When Y2La2O4TeSe in No. 38 is calculated with DFT-HSE06 (remark: doubtful: it includes the strain energy of another functional's geometry), the formation energy referenced to the I4mm phases of LaYO2Te and LaYO2Se is 6.478 meV atom⁻¹.